We ran r2SCAN-D4//ωB97X-D3(BJ) on the gas-phase dissociation MoCl4(NCMe) → MoCl4 + MeCN (NCMe: acetonitrile) (remark: not checked against measurements) and found that its bond strength (BDE, 0 K) is 0.80 eV.

We ran PBEsol ΔSCF on r2SCAN+rVV10 geometries on an O atom (bonded to C and Ti; one of 3 alike) of intact adsorbed Ti(OMe)4 on a-SiO2 functionalized with OH at 4.1 groups/nm² (adsorption density 0.69 nm⁻²) (remark: not checked against measurements; one small patch, and a learned potential made the glass; the surface is metastable, as it has a lower form) and found that its core-level O 1s binding-energy shift (relative to O bonded to C and Ti in gaseous Ti(OMe)4) is 0.23 eV.

When a C atom (in CH4InO; bonded to 3 H and In) of the adsorbed product of the step O-InMe2* + H2O → O-InMe(OH)* + CH4 (earlier: InMe3 binds at O-H and loses Me as CH4) on (0001)-oriented wurtzite-phase ZnO, surface-hydroxylated to 5.6 bridging OH groups/nm² (adsorption density 0.92 nm⁻²) is calculated with HSE06 ΔSCF on r2SCAN+rVV10 geometries (remark: its lab check passed, but had no case like this; the slab has an unscreened polarization field; the slab's own field lowers the top's lines by roughly 0.2 eV against the substrate's; the product may have lower forms), the C 1s XPS peak position on a binding-energy scale zeroed at the adsorbate-free surface's vacuum level and calibrated with one measured line is 287.79 eV.

We ran r2SCAN+rVV10 on the reaction In(CH3)3(g) → In(CH3)2* + CH3* (dissociative adsorption; In(CH3)2 goes to the N atom and CH3 to the Al atom) at two bonded surface atoms (bare Al and bare N) on clean (11-20) surface of AlN (surface cell area 1.07 nm²) (remark: the saddle covers only part of the step) and found that its q_Bader of the reacting N atom at the TS is -2.34 e, its q_Bader of the reacting Al atom at the TS is 2.47 e, its q_Bader of the reacting In atom at the TS is 1.34 e and its q_Bader of the reacting C atom at the TS is -0.44 e.

We ran PBEsol on polar orthorhombic (Pca21) HfO2 with Ta on 6.25% of the cation sites and N on 3.12% of the anion sites (stress-free, one quasi-random Hf30Ta2O62N2 cell, uniform polarization reversal with the polar and spacer layers swapping roles) (remark: the same calculation in r2SCAN+rVV10 missed its lab check; real films switch at far lower fields) and found that its Ec (intrinsic, max. path slope, forward) is 14.7 MV/cm and its intrinsic Ec from the steepest slope of the path (backward) is 14.0 MV/cm.

We ran r2SCAN on near-interface oxygen vacancy in a-Al2O3/a-In3GaZn2O8 (0.4 Å into the amorphous In3GaZn2O8 from interface 1, total charge +1, reaction: H in the O vacancy → the vacancy + H on a nearby anion) (remark: one path at one site in one model; not checked against measurements) and found that its activation energy of the forward reaction is 1.75 eV, its Ea,rev is 1.51 eV and its reaction energy, ΔE is 0.25 eV.

We ran PBEsol on diffusion of the interstitial H in bulk diamond-cubic Si (defect charge state 0) (remark: not checked against measurements) and found that its migration barrier Em is 0.23 eV.

We ran a collision-limit estimate on ωB97M(2)//PBE0-D3(BJ) on the gas-phase reaction RuO4 → RuO3 + O (remark: not checked against measurements) and found that its log10 of the upper-bound first-order rate constant (s⁻¹) in the high-pressure limit at 200 °C is -25.2, its log10 of the upper-bound first-order rate constant (s⁻¹) in the high-pressure limit at 300 °C is -17.6 and its log10 of the upper-bound first-order rate constant (s⁻¹) in the high-pressure limit at 400 °C is -12.3.

When an interstitial boron atom (B_i) in zinc blende InP (most stable configuration on the diffusion path) is calculated with PBEsol (remark: a rival form or path lies close; the same calculation in r2SCAN missed its lab check), the algebraically smallest eigenvalue of Pij, the elastic dipole tensor, in the +1 charge state with EF at the valence-band edge (positive if the crystal expands) is 5.7 eV, the middle eigenvalue of the elastic dipole tensor, charge state +1, EF at the valence band maximum (positive for lattice expansion) is 5.7 eV and the highest principal component of the elastic dipole tensor, P_max (charge state +1, Fermi level at the valence band maximum, positive for expansion of the host) is 9.0 eV.

When the gas-phase dissociation La(tBu)Cl2 → La(tBu)Cl + Cl is calculated with PBE0-D3(BJ)//ωB97X-D3(BJ) (remark: not checked against measurements), the bond strength (BDE, 0 K) is 5.31 eV.

When an O atom (neighbours Zn at 1.93 Å (which has 3 O), Zn at 1.95 Å (4 O), Zn at 2.00 Å (4 O), Zn at 2.14 Å (5 O); 3.65 Å from the defect) at an O vacancy (charge +1; the missing O was bonded to 5 Zn; nearest metals Zn at 2.2 Å, Zn at 2.2 Å, Zn at 2.3 Å, Zn at 2.4 Å and Zn at 2.7 Å) in non-crystalline Ga-Zn oxide of metal composition Ga:Zn = 1:5 is calculated with r2SCAN (remark: not checked against measurements; a learned potential made the glass; it may ionize in a larger cell; this form is never the stable one in HSE06), the ¹⁷O a_iso is -37.7 MHz, the smallest-magnitude ¹⁷O A-tensor principal component is -29.2 MHz, the ¹⁷O hyperfine principal value (intermediate in magnitude) is -29.4 MHz and the ¹⁷O hyperfine principal value (largest in magnitude) is -54.6 MHz.

When the gas-phase reaction CF4 → CF3 + F is calculated with a collision-limit estimate on ωB97M(2)//PBE0-D3(BJ) with Lindemann falloff (remark: not checked against measurements), the log10 of the upper-bound first-order rate constant (s⁻¹) at 300 °C under 100 Pa of N2 is -33.0.